Simulation summary

Q: What does r²SCAN give for BaNi2Ge2 (space group Cmcm)?
A: The ρλ product along the least favorable axis is 29.8 ×10⁻¹⁶ Ω m².

Q: What does r²SCAN give for tetragonal ordered Ni3Ge0.5Si0.5 (space group P4/mmm, No. 123)?
A: The ρλ product along the least favorable axis is 24.8 ×10⁻¹⁶ Ω m².

Q: What does HSE06 give for orthorhombic Na2PbUF8 (space group Pmmm, No. 47)?
A: The theoretical bandgap is 3.60 eV.

Task: estimate the GW (G₀W₀@r2SCAN) result for hexagonal Ge3Sb2O9 (space group P63/m, No. 176).
Answer: theoretical bandgap 5.55 eV

Task: estimate the r2SCAN+rVV10 shifted to the HSE06 gap result for monoclinic GaAl2Te3 (space group C2/m, No. 12).
Answer: refractive index extrapolated to infinite wavelength 2.81, high-frequency dielectric constant ε∞ 7.87, n(589 nm) 3.17, birefringence in the long-wavelength limit 0.134, birefringence Δn at 589 nm 0.276 and E_onset (direct absorption, α = 1/μm) 2.22 eV

Q: What does r2SCAN shifted to the HSE06 gap give for tetragonal CaCu2F11 (space group I4/mcm, No. 140)?
A: The theoretical offset of the absorption onset above the band gap is 0.12 eV, the E_onset (direct absorption, α = 10/μm) is 2.78 eV, the linear absorption coefficient (direct transitions, 589 nm) is 0.00 per μm and the maximum theoretical PV efficiency for a 0.5-micrometer-thick absorber (direct absorption only) is 11.0 %.

Q: What does r2SCAN shifted to the HSE06 gap give for orthorhombic terbium orthoborate (space group Ama2, No. 40)?
A: The refractive index extrapolated to infinite wavelength is 1.76, the high-frequency dielectric constant ε∞ is 3.11, the n(589 nm) is 1.78, the birefringence in the long-wavelength limit is 0.088, the birefringence Δn at 589 nm is 0.092 and the reciprocal dispersive power is 60.

Task: estimate the r²SCAN result for orthorhombic Y5ON4 (space group Immm, No. 71).
Answer: unscreened free-electron (Drude) plasma energy 3.98 eV, smallest principal value of unscreened ħω_p 3.52 eV, energy of the lowest-lying plasmon 1.70 eV, onset of interband transitions 2.69 eV, width of the transparent window on the high-energy side of the plasmon 0.99 eV and solar absorptance αs (opaque) 55 %

Task: estimate the r²SCAN result for tetragonal V2FePtN (space group P4/mmm, No. 123).
Answer: formation energy from the elements -0.69 eV per atom

Task: estimate the r²SCAN result for tetragonal BaRuInGa2 (space group P4/mmm, No. 123).
Answer: volume per atom 24.3 Å^3/atom

Q: What does r²SCAN give for orthorhombic SrSmCuS3 (space group Pnma, No. 62)?
A: The valence-band separation Ev1 − Ev2 is 0.00 eV.

Q: What does r²SCAN give for monoclinic OsPS (space group P21/c, No. 14)?
A: The hole mass 10° off the a-axis is 0.73 mₑ, the mh* along b is 0.99 mₑ and the mh* (10° from c*) is 3.8 mₑ.

Q: What does r²SCAN give for Mg2NiIr3Si4 (space group P-4m2)?
A: The mean net atomic charge of Mg from Bader analysis is 1.65 e, the mean net atomic charge of Ni from Bader analysis is -0.28 e, the mean net atomic charge of Ir from Bader analysis is -2.58 e and the mean net atomic charge of Si from Bader analysis is 1.18 e.

Task: estimate the r²SCAN result for orthorhombic KMgRhF6 (space group Imma, No. 74).
Answer: electron effective mass mn* (density of states) 6.9 mₑ, effective density of states for electrons at room temperature 4.5e+20 per cm³, energy difference between the first and second conduction bands 0.76 eV, hole mass 5.3 mₑ, DOS effective mass m*_DOS (holes) 8.3 mₑ and effective density of states for holes at room temperature 6e+20 per cm³

Q: What does r2SCAN+U give for monoclinic CrSb(SeO3)4 (space group P21/c, No. 14)?
A: The 11 component of the elastic stiffness tensor in Voigt notation is 69.1 GPa, the 12 component of the elastic stiffness tensor in Voigt notation is 35.1 GPa, the 13 component of the elastic stiffness tensor in Voigt notation is 35.1 GPa, the 22 component of the elastic stiffness tensor in Voigt notation is 69.9 GPa, the 23 component of the elastic stiffness tensor in Voigt notation is 35.4 GPa and the 33 component of the elastic stiffness tensor in Voigt notation is 68.4 GPa.

Q: What does r2SCAN+rVV10 give for tetragonal CsSnBrCl2 (space group I4/mcm, No. 140)?
A: The Br 4p-band center vs. VBM (occupied states) is -3.74 eV, the n(Cl 3p) per atom summed over filled states is 5.5 and the Cl 3p-band center vs. VBM (occupied states) is -4.05 eV.

Task: estimate the r2SCAN+rVV10 result for orthorhombic YAgTe2 (space group Amm2, No. 38).
Answer: daylight transmittance of a 10 nm film 42 %, bandwidth of hyperbolic dispersion 0.56 eV and average interband dielectric loss factor ε″ over the 800–2500 nm band 3.0

Q: What does r²SCAN give for monoclinic PdAu3Al (space group C2/m, No. 12)?
A: The formation energy from the elements is -0.32 eV per atom.

Q: What does r²SCAN give for La3Ni3Si7 (space group Amm2)?
A: The volume-normalised absorption cross-section of a small spherical particle in water over 400–700 nm is 15 μm²/μm³ and the volume-normalised absorption cross-section of a small spherical particle in water over 700–1350 nm is 4.7 μm²/μm³.

Q: What does r²SCAN give for Rb2CaCu3F12 (space group C2/m)?
A: The volume per atom is 15.0 Å^3/atom.

Q: What does r2SCAN+rVV10 give for monoclinic Ra2AgCl6 (space group P21/c, No. 14)?
A: The n(Ag 4d) per atom summed over filled states is 9.5, the Ag 4d-band center vs. VBM (occupied states) is -3.24 eV, the n(Cl 3p) per atom summed over filled states is 5.7 and the Cl 3p-band center vs. VBM (occupied states) is -1.90 eV.

Q: What does r2SCAN+rVV10 give for rhombohedral LiAg2AsBr6 (space group R3, No. 146)?
A: The valence-band separation Ev1 − Ev2 is 0.15 eV.

Q: What does r²SCAN give for TiRhPtZn (space group F-43m)?
A: The n(Zn 3d) per atom summed over filled states is 10 and the mean energy of the filled zinc 3d states measured from the Fermi level is -7.66 eV.

Q: What does r2SCAN + spin-orbit coupling give for trigonal LaNiI (space group P-3m1, No. 164)?
A: The SOC-induced valence-band spin splitting is 0.00 meV, the spin-splitting parameter α of the valence band is 0.00 eV Å, the conduction band spin-splitting energy is 0.00 meV and the conduction band spin splitting parameter αc is 0.00 eV Å.